Calculated properties

Formula  Symmetry  Theory  Effective mass of electrons in the (001) plane [m₀]  Electron effective mass m_e* along the c direction [m₀]
Ba₄MgRe₂O₁₂  #160  DFT-r2SCAN  1.8  4.8